When interstitial Fe in wurtzite GaN [P63mc] (charge +1, spin 3/2, about C3v symmetry, nucleus: Ga with 4 N at 1.92 to 2.01 Å and 1 Fe at 2.53 Å, 2.53 Å from the atom with the most spin, mean of 3 alike) is calculated with DD-PBE0 on HSE06 geometries (remark: the sign means little, as η is near 1), the e²qQ/h for ⁶⁹Ga is -18.2 MHz.